* Co5Ir3 (space group C2/c): r2SCAN μ_0M_s 1.29 T, electron spin polarisation at εF -24 %